Task: estimate the r2SCAN result for a (1 1 1)-oriented surface of FePd2Au (P4/mmm, No. 123).
Answer: surface energy 1.45 J/m^2

Q: What does r²SCAN+U give for the (210) surface of BiFeO3 (P213)?
A: The surface energy is 0.72 J/m^2.

Task: estimate the r2SCAN result for the (021) surface of CaCl2 (Pbcn).
Answer: surface energy 0.34 J/m^2

Q: What does r²SCAN+rVV10 give for a (1 0 3)-oriented surface of Cr2Mn3 (I4/mmm, No. 139)?
A: The surface energy is 2.23 J/m^2.